Relaxed structures from a DFT study of interstitial Ge at the 90° Shockley partial in Si (Fd-3m)

They can include metastable forms and reference structures, such as a clean host or a free molecule. Learned potentials proposed many of the starting structures, and made any amorphous part.

The defect in the dipole's cell (GeSi576, charge +1, net moment 1 μB), relaxed in r2SCAN:
577
Lattice="18.8433 -18.9121 -0.0004 21.0148 18.9121 -0.0003 0 0 15.3992" pbc="T T T"
Si 16.481 -12.981 0.034
Si 23.093 -12.995 0.044
Si 18.693 -12.199 0.033
Si 25.264 -12.16 0.039
Si 11.942 -9.839 0.023
Si 7.477 -6.655 0.045
Si 9.706 -5.786 0.043
Si 30.777 3.403 0.034
Si 30.746 5.814 0.027
Si 32.976 6.677 0.034
Si 26.267 9.043 0.004
Si 21.792 9.843 -0.001
Si 28.502 9.859 0.025
Si 15.172 12.172 0.017
Si 21.758 12.204 0.031
Si 17.351 12.992 0.024
Si 23.973 12.991 0.042
Si 21.019 -16.156 0.091
Si 16.594 -15.339 0.066
Si 9.693 -3.372 0.066
Si 31.816 -2.912 0.069
Si 5.069 -2.753 0.101
Si 38.017 -0.394 0.129
Si 35.793 0.421 0.144
Si 35.406 2.771 0.064
Si 8.654 2.896 0.128
Si 4.351 3.564 0.097
Si 17.258 15.342 0.064
Si 23.874 15.352 0.081
Si 19.435 16.154 0.074
Si 2.488 0.398 0.176
Si 4.743 -0.397 0.253
Si 31.482 -0.619 0.398
Si 9.091 0.617 0.532
Si 29.267 -0.611 1.396
Si 11.357 0.629 1.429
Si 15.734 -0.394 1.696
Si 19.87 -3.561 1.841
Si 26.43 -3.561 1.829
Si 13.144 -3.47 1.825
Si 28.654 -2.855 1.794
Si 22.107 -2.789 1.84
Si 15.442 -2.74 1.825
Si 22.377 -0.449 1.844
Si 24.665 0.302 1.77
Si 17.994 0.395 1.767
Si 18.287 2.743 1.824
Si 11.779 2.91 1.787
Si 20.527 3.544 1.843
Si 13.992 3.601 1.807
Si 14.056 5.94 1.844
Si 15.308 -9.827 1.923
Si 21.954 -9.847 1.921
Si 28.525 -9.798 1.868
Si 17.536 -9.054 1.916
Si 24.151 -9.039 1.913
Si 30.73 -6.761 1.863
Si 17.553 -6.695 1.878
Si 24.167 -6.693 1.88
Si 32.92 -5.977 1.949
Si 19.783 -5.917 1.875
Si 26.373 -5.909 1.859
Si 13.088 -5.848 1.878
Si 25.021 2.722 1.888
Si 27.374 3.49 1.85
Si 20.638 5.903 1.874
Si 27.389 5.889 1.907
Si 16.262 6.707 1.868
Si 22.875 6.686 1.888
Si 29.644 6.658 1.948
Si 9.693 6.798 1.862
Si 16.283 9.051 1.902
Si 22.907 9.052 1.918
Si 29.627 9.055 1.949
Si 11.902 9.829 1.867
Si 25.138 9.838 1.928
Si 18.481 9.851 1.914
Si 18.445 12.205 1.949
Si 17.712 -16.143 2.006
Si 19.908 -15.352 2.009
Si 13.133 -12.986 1.961
Si 19.799 -12.996 1.966
Si 15.352 -12.193 1.954
Si 21.996 -12.202 1.962
Si 10.832 -9.011 1.951
Si 10.832 -6.611 1.955
Si 6.321 -5.89 1.976
Si 32.865 -3.646 2.005
Si 6.246 -3.517 2.014
Si 35.007 -2.769 1.993
Si 8.466 -2.651 2.026
Si 32.047 2.709 1.967
Si 5.447 2.764 2.033
Si 34.251 3.56 1.98
Si 7.575 3.658 2.04
Si 7.516 5.99 1.969
Si 25.111 12.211 1.961
Si 20.644 12.997 1.961
Si 20.541 15.354 2
Si 22.738 16.147 2.013
Si 1.422 -0.404 2.097
Si 34.793 -0.404 2.08
Si 39.031 0.407 2.082
Si 5.81 0.417 2.203
Si 32.595 0.387 2.163
Si 8.088 -0.314 2.39
Ge 27.065 0.84 2.401
Si 12.371 -0.304 3.423
Si 14.663 0.408 3.598
Si 29.377 0.372 3.619
Si 12.022 -2.646 3.743
Si 19.047 -0.406 3.703
Si 21.291 0.404 3.735
Si 14.999 2.751 3.723
Si 10.779 3.758 3.737
Si 18.635 -9.854 3.848
Si 25.231 -9.828 3.842
Si 20.846 -9.073 3.842
Si 14.194 -9.026 3.846
Si 27.428 -9.047 3.794
Si 14.205 -6.652 3.808
Si 20.857 -6.722 3.807
Si 27.423 -6.725 3.785
Si 29.635 -6.01 3.78
Si 16.455 -5.897 3.8
Si 23.066 -5.941 3.804
Si 29.621 -3.69 3.752
Si 23.126 -3.598 3.778
Si 16.541 -3.537 3.758
Si 25.34 -2.873 3.776
Si 18.798 -2.757 3.764
Si 21.605 2.749 3.767
Si 28.662 2.71 3.77
Si 17.222 3.54 3.752
Si 23.874 3.528 3.786
Si 17.328 5.896 3.788
Si 23.986 5.897 3.805
Si 10.786 6.063 3.775
Si 13.002 6.747 3.773
Si 19.545 6.695 3.802
Si 26.24 6.674 3.82
Si 13.002 9.069 3.789
Si 19.576 9.053 3.834
Si 15.2 9.841 3.831
Si 21.793 9.841 3.846
Si 21.019 -16.157 3.943
Si 16.576 -15.35 3.926
Si 16.468 -12.991 3.889
Si 23.092 -12.997 3.894
Si 18.681 -12.211 3.886
Si 25.265 -12.162 3.888
Si 11.962 -9.808 3.876
Si 7.479 -6.655 3.896
Si 9.708 -5.787 3.894
Si 9.695 -3.372 3.916
Si 31.751 -2.823 3.902
Si 35.382 2.764 3.932
Si 30.906 3.521 3.89
Si 4.351 3.563 3.947
Si 30.802 5.894 3.881
Si 33.018 6.722 3.887
Si 26.265 9.055 3.851
Si 28.503 9.858 3.878
Si 15.168 12.176 3.871
Si 21.759 12.203 3.88
Si 17.344 13.001 3.878
Si 23.974 12.991 3.891
Si 17.248 15.354 3.921
Si 23.876 15.351 3.931
Si 19.427 16.158 3.932
Si 5.071 -2.753 3.952
Si 25.762 -0.587 4.043
Si 37.963 -0.395 4.019
Si 2.491 0.398 4.03
Si 8.654 2.896 3.978
Si 31.537 -0.467 4.052
Si 4.746 -0.397 4.104
Si 35.709 0.407 4.06
Si 9.094 0.617 4.381
Si 27.972 -0.663 5.175
Si 11.361 0.629 5.278
Si 28.511 -2.908 5.628
Si 15.729 -0.396 5.552
Si 17.986 0.394 5.626
Si 11.781 2.91 5.636
Si 28.523 -9.798 5.717
Si 30.73 -6.775 5.7
Si 17.549 -6.698 5.732
Si 24.121 -6.747 5.736
Si 26.326 -6.021 5.725
Si 13.085 -5.852 5.73
Si 19.778 -5.916 5.73
Si 26.35 -3.712 5.704
Si 19.867 -3.558 5.699
Si 13.142 -3.473 5.677
Si 22.095 -2.763 5.702
Si 15.44 -2.742 5.678
Si 22.299 -0.409 5.671
Si 24.504 0.414 5.711
Si 18.284 2.741 5.676
Si 24.99 2.729 5.69
Si 27.325 3.439 5.652
Si 20.522 3.544 5.695
Si 13.995 3.6 5.656
Si 27.369 5.836 5.715
Si 14.057 5.939 5.693
Si 20.638 5.903 5.723
Si 16.264 6.705 5.716
Si 22.875 6.688 5.734
Si 9.692 6.798 5.712
Si 16.284 9.05 5.749
Si 11.903 9.818 5.711
Si 13.115 -13.002 5.823
Si 19.79 -13.007 5.818
Si 15.339 -12.205 5.812
Si 21.986 -12.219 5.814
Si 21.934 -9.872 5.774
Si 15.302 -9.835 5.777
Si 17.53 -9.06 5.77
Si 24.127 -9.078 5.767
Si 10.824 -9.02 5.804
Si 10.829 -6.617 5.808
Si 6.322 -5.889 5.827
Si 32.901 -5.948 5.782
Si 32.833 -3.604 5.827
Si 34.98 -2.755 5.847
Si 7.515 5.989 5.819
Si 29.62 6.636 5.797
Si 29.619 9.039 5.804
Si 22.907 9.053 5.766
Si 25.136 9.842 5.778
Si 18.482 9.851 5.762
Si 18.444 12.206 5.797
Si 25.111 12.213 5.812
Si 20.644 12.996 5.809
Si 20.539 15.352 5.85
Si 17.708 -16.149 5.86
Si 19.903 -15.359 5.861
Si 6.248 -3.517 5.864
Si 8.468 -2.65 5.877
Si 1.423 -0.407 5.947
Si 39.031 0.404 5.937
Si 32.001 2.701 5.865
Si 5.448 2.764 5.883
Si 34.222 3.54 5.855
Si 7.576 3.658 5.89
Si 22.737 16.144 5.863
Si 34.574 -0.413 5.977
Si 32.261 0.342 6.114
Si 5.813 0.417 6.053
Si 8.092 -0.313 6.24
Si 12.371 -0.304 7.275
Si 27.773 0.334 7.325
Si 14.661 0.408 7.453
Si 27.42 -6.759 7.646
Si 29.622 -6.03 7.601
Si 29.607 -3.716 7.562
Si 23.157 -3.562 7.63
Si 16.533 -3.545 7.612
Si 18.789 -2.76 7.62
Si 25.367 -2.775 7.605
Si 12.021 -2.646 7.594
Si 19.035 -0.406 7.571
Si 25.553 -0.412 7.604
Si 21.273 0.406 7.602
Si 28.372 2.642 7.604
Si 14.998 2.752 7.575
Si 21.611 2.751 7.615
Si 17.222 3.539 7.603
Si 23.882 3.541 7.619
Si 10.782 3.759 7.587
Si 17.329 5.895 7.637
Si 10.787 6.064 7.625
Si 13.004 6.746 7.622
Si 26.244 6.657 7.65
Si 13.003 9.068 7.636
Si 16.468 -12.993 7.742
Si 23.09 -13.002 7.745
Si 18.681 -12.21 7.738
Si 25.262 -12.17 7.74
Si 11.932 -9.851 7.727
Si 18.637 -9.852 7.7
Si 25.226 -9.839 7.696
Si 14.171 -9.052 7.697
Si 20.849 -9.065 7.694
Si 27.427 -9.073 7.654
Si 7.478 -6.657 7.746
Si 14.192 -6.671 7.66
Si 20.864 -6.709 7.661
Si 16.444 -5.908 7.652
Si 23.074 -5.915 7.656
Si 9.707 -5.788 7.744
Si 30.724 3.372 7.747
Si 30.722 5.791 7.736
Si 23.984 5.902 7.656
Si 19.545 6.695 7.652
Si 32.956 6.661 7.74
Si 26.267 9.043 7.691
Si 19.576 9.053 7.683
Si 15.197 9.848 7.671
Si 21.793 9.841 7.695
Si 28.501 9.857 7.727
Si 15.16 12.187 7.702
Si 21.759 12.202 7.729
Si 17.34 13.002 7.723
Si 23.974 12.991 7.741
Si 21.018 -16.16 7.793
Si 16.574 -15.352 7.778
Si 9.695 -3.373 7.766
Si 31.746 -2.868 7.771
Si 5.071 -2.754 7.801
Si 37.933 -0.401 7.847
Si 35.379 2.76 7.787
Si 8.656 2.896 7.827
Si 4.35 3.559 7.798
Si 17.239 15.355 7.766
Si 23.876 15.35 7.78
Si 19.419 16.155 7.777
Si 2.492 0.395 7.878
Si 35.663 0.397 7.884
Si 4.748 -0.398 7.953
Si 31.26 -0.592 8.119
Si 9.097 0.618 8.232
Si 28.997 -0.628 9.048
Si 11.363 0.631 9.13
Si 15.725 -0.396 9.409
Si 30.726 -6.77 9.54
Si 19.874 -3.555 9.549
Si 26.41 -3.604 9.522
Si 13.14 -3.475 9.528
Si 28.619 -2.901 9.482
Si 15.437 -2.742 9.531
Si 22.335 -0.4 9.526
Si 17.98 0.396 9.488
Si 24.565 0.408 9.531
Si 18.286 2.743 9.527
Si 11.783 2.912 9.487
Si 20.526 3.546 9.544
Si 27.264 3.486 9.535
Si 13.996 3.601 9.508
Si 14.058 5.941 9.544
Si 21.948 -9.855 9.622
Si 15.296 -9.842 9.626
Si 28.526 -9.809 9.574
Si 17.526 -9.061 9.619
Si 24.143 -9.051 9.615
Si 17.549 -6.699 9.583
Si 24.155 -6.71 9.58
Si 32.909 -5.975 9.636
Si 13.082 -5.856 9.58
Si 19.779 -5.913 9.581
Si 26.359 -5.941 9.557
Si 22.103 -2.752 9.551
Si 24.961 2.744 9.551
Si 20.638 5.904 9.574
Si 27.342 5.862 9.583
Si 16.265 6.707 9.564
Si 22.873 6.692 9.585
Si 9.695 6.79 9.566
Si 16.283 9.053 9.592
Si 22.906 9.055 9.617
Si 11.901 9.821 9.556
Si 18.482 9.849 9.611
Si 25.139 9.833 9.624
Si 18.443 12.204 9.643
Si 17.711 -16.148 9.707
Si 19.906 -15.356 9.709
Si 13.101 -13.017 9.668
Si 19.796 -13.001 9.667
Si 15.328 -12.212 9.658
Si 21.992 -12.208 9.663
Si 10.818 -9.026 9.653
Si 10.826 -6.622 9.657
Si 6.321 -5.891 9.675
Si 32.844 -3.644 9.681
Si 6.248 -3.519 9.713
Si 34.98 -2.762 9.696
Si 8.467 -2.652 9.726
Si 31.968 2.661 9.695
Si 5.45 2.762 9.732
Si 34.191 3.524 9.693
Si 7.576 3.656 9.74
Si 7.516 5.986 9.671
Si 29.602 6.627 9.65
Si 29.614 9.032 9.652
Si 25.113 12.206 9.658
Si 20.643 12.992 9.658
Si 20.539 15.349 9.695
Si 22.736 16.143 9.71
Si 1.413 -0.409 9.787
Si 34.607 -0.416 9.836
Si 39.016 0.402 9.766
Si 5.818 0.416 9.899
Si 32.317 0.314 9.979
Si 8.094 -0.314 10.088
Si 12.37 -0.304 11.128
Si 28.042 0.311 11.091
Si 25.753 -0.412 11.343
Si 14.661 0.409 11.309
Si 29.647 -3.742 11.425
Si 25.413 -2.752 11.443
Si 12.019 -2.646 11.444
Si 19.053 -0.405 11.424
Si 28.41 2.647 11.43
Si 15.002 2.753 11.427
Si 10.78 3.757 11.439
Si 18.643 -9.846 11.547
Si 25.231 -9.831 11.543
Si 20.857 -9.056 11.542
Si 27.426 -9.053 11.498
Si 14.173 -9.05 11.546
Si 14.194 -6.669 11.509
Si 20.88 -6.698 11.506
Si 27.424 -6.733 11.483
Si 29.639 -6.047 11.464
Si 16.446 -5.906 11.502
Si 23.094 -5.898 11.5
Si 16.537 -3.543 11.462
Si 23.191 -3.542 11.467
Si 18.795 -2.757 11.469
Si 21.298 0.405 11.453
Si 21.606 2.753 11.472
Si 17.227 3.541 11.456
Si 23.867 3.549 11.477
Si 17.33 5.898 11.489
Si 23.977 5.908 11.512
Si 10.787 6.061 11.479
Si 19.549 6.691 11.505
Si 26.232 6.673 11.515
Si 13.001 6.75 11.472
Si 13 9.073 11.486
Si 19.577 9.05 11.534
Si 15.201 9.835 11.522
Si 21.024 -16.157 11.639
Si 16.572 -15.35 11.621
Si 16.468 -12.991 11.586
Si 23.094 -12.997 11.593
Si 18.683 -12.205 11.584
Si 25.265 -12.164 11.589
Si 11.935 -9.849 11.575
Si 7.477 -6.658 11.596
Si 9.706 -5.789 11.593
Si 9.693 -3.373 11.616
Si 31.783 -2.894 11.629
Si 5.071 -2.755 11.648
Si 35.375 2.758 11.624
Si 30.741 3.381 11.589
Si 4.354 3.563 11.645
Si 30.73 5.796 11.581
Si 32.96 6.665 11.587
Si 26.262 9.052 11.55
Si 21.796 9.833 11.55
Si 28.499 9.856 11.576
Si 15.169 12.167 11.554
Si 21.761 12.196 11.58
Si 17.344 12.997 11.572
Si 23.975 12.985 11.589
Si 17.247 15.349 11.611
Si 23.877 15.346 11.627
Si 19.425 16.154 11.624
Si 37.958 -0.399 11.697
Si 2.498 0.398 11.713
Si 35.7 0.399 11.73
Si 8.654 2.895 11.678
Si 4.75 -0.398 11.795
Si 31.346 -0.612 11.985
Si 9.092 0.617 12.082
Si 29.1 -0.605 12.939
Si 11.356 0.629 12.98
Si 28.654 -2.88 13.326
Si 15.735 -0.396 13.261
Si 22.425 -0.4 13.347
Si 17.997 0.394 13.34
Si 24.693 0.395 13.291
Si 11.781 2.909 13.338
Si 28.524 -9.796 13.421
Si 30.735 -6.775 13.404
Si 17.558 -6.693 13.429
Si 24.167 -6.697 13.427
Si 13.083 -5.854 13.428
Si 19.79 -5.906 13.426
Si 26.373 -5.924 13.406
Si 26.441 -3.585 13.368
Si 13.141 -3.473 13.377
Si 19.891 -3.547 13.392
Si 15.438 -2.741 13.378
Si 22.128 -2.746 13.387
Si 18.29 2.742 13.383
Si 24.995 2.736 13.381
Si 20.532 3.54 13.405
Si 27.292 3.476 13.367
Si 13.993 3.604 13.357
Si 14.055 5.945 13.394
Si 20.64 5.9 13.433
Si 27.357 5.856 13.43
Si 16.263 6.707 13.416
Si 9.692 6.799 13.414
Si 16.283 9.051 13.448
Si 11.904 9.819 13.414
Si 17.72 -16.143 13.548
Si 13.111 -13.01 13.513
Si 19.802 -12.995 13.513
Si 15.337 -12.205 13.505
Si 21.998 -12.201 13.511
Si 15.303 -9.836 13.473
Si 21.955 -9.847 13.47
Si 17.533 -9.055 13.467
Si 10.821 -9.023 13.501
Si 24.15 -9.041 13.463
Si 10.827 -6.619 13.506
Si 32.924 -5.993 13.487
Si 6.32 -5.89 13.525
Si 32.879 -3.668 13.53
Si 35.004 -2.766 13.548
Si 31.989 2.668 13.536
Si 34.209 3.533 13.537
Si 7.516 5.989 13.52
Si 29.612 6.633 13.496
Si 22.879 6.675 13.452
Si 22.908 9.045 13.478
Si 29.617 9.036 13.5
Si 18.483 9.848 13.46
Si 25.138 9.835 13.483
Si 18.446 12.201 13.492
Si 25.11 12.208 13.513
Si 20.646 12.993 13.506
Si 20.543 15.349 13.542
Si 19.913 -15.35 13.554
Si 6.245 -3.518 13.563
Si 8.465 -2.651 13.575
Si 1.439 -0.406 13.628
Si 39.059 0.411 13.601
Si 5.447 2.764 13.582
Si 7.575 3.658 13.59
Si 22.74 16.143 13.557
Si 34.667 -0.414 13.684
Si 32.395 0.328 13.815
Si 5.808 0.416 13.75
Si 8.087 -0.314 13.939
Si 12.366 -0.304 14.974
Si 28.107 0.315 14.993
Si 25.778 -0.413 15.193
Si 14.655 0.41 15.151
Si 27.427 -9.045 15.349
Si 27.427 -6.722 15.336
Si 29.642 -6.028 15.321
Si 16.45 -5.903 15.348
Si 23.099 -5.896 15.348
Si 29.655 -3.717 15.282
Si 16.541 -3.54 15.306
Si 23.194 -3.541 15.312
Si 18.801 -2.758 15.31
Si 25.419 -2.753 15.288
Si 12.02 -2.646 15.292
Si 19.089 -0.409 15.266
Si 21.363 0.389 15.285
Si 21.626 2.738 15.33
Si 28.446 2.666 15.278
Si 14.997 2.753 15.274
Si 17.22 3.543 15.304
Si 23.904 3.495 15.327
Si 10.779 3.759 15.286
Si 17.327 5.899 15.339
Si 10.786 6.064 15.325
Si 13.001 6.751 15.325
Si 13.001 9.073 15.343
Si 18.648 -9.841 15.395
Si 25.232 -9.826 15.392
Si 20.862 -9.052 15.39
Si 14.179 -9.043 15.393
Si 14.198 -6.664 15.356
Si 20.884 -6.695 15.354
Si 23.999 5.874 15.378
Si 19.543 6.696 15.354
Si 26.251 6.654 15.37
Si 19.575 9.055 15.385
Si 15.202 9.838 15.379
